Formula, Space group, Functional, Result, experimental value
CuAlZrS4, "P4_122, tetragonal", r2SCAN, mass density 3.87 g/cm³; atomisation energy per atom 4.85 eV/atom, -
Y3BiO6, "R-3, rhombohedral", r²SCAN+rVV10, mass density 6.16 g/cm³; E_compound − E_competing phases 90 meV/atom; atomisation energy per atom 6.46 eV/atom, -
Sc2Te3, "P-31c, trigonal", r2SCAN, mass density 5.14 g/cm³; E_compound − E_competing phases -53 meV/atom; atomisation energy per atom 4.42 eV/atom, "Sc2Te3 (Sc2Te3 type, rhombohedral, R-3m): density 5.26 g/cm³ (298 K); Sc2Te3 (phase not stated): cohesive energy 4.38 eV per atom (heats of formation)"
Bi2NiPd4Te4, "P3m1, trigonal", r2SCAN, mass density 9.47 g/cm³; E_compound − E_competing phases 46 meV/atom; atomisation energy per atom 3.44 eV/atom; electronic DOS g(E_F) 0.46 per eV per atom, -